Calculated properties

magnesium boronitride (110) (P4/mmm), thickness t = 10.9 Å
functional: optB88-vdW
ionization potential: 3.9 eV